Calculated properties

formula & system & functional & remark & net Ni loading per cycle at T = 400 °C [atoms/nm²] & net Si loading per cycle at T = 400 °C [atoms/nm²] \\
\hline
NiSi thermal ALD on Ni/Si-terminated NiSi(111) using Ni(allyl)Cp followed by SiH3Cl & doses: 10 Pa for 2 s then 100 Pa for 10 s, with 5 s purges & a mean-field microkinetic model on RPBE//rev-vdW-DF2 (worse than guessing on published processes) & this model missed its lab check; the model has no sink for the precursor's carbon, so any that stays limits growth; no growth of NiSi, with solid C favoured; that may be false, as this functional puts deposition too far uphill & 0.00 & 0.012 \\